At the r2SCAN+rVV10 level, a surface Rh atom (bonded to 9 Rh, and to Cl and Mo of the adsorbate; 0.2 Å above the adsorbate-free surface's top heavy atom; one of 2 alike) beside intact adsorbed MoCl5 on pristine Rh(111) (1.01 nm⁻² coverage) (remark: includes a rearrangement of the slab) shows a shortest Rh-Rh bond distance of 2.66 Å, a maximum Rh–Rh bond length of 2.78 Å, a Rh–Cl bond length to the adsorbate of 2.36 Å and a Rh–Mo bond length to the adsorbate of 2.84 Å.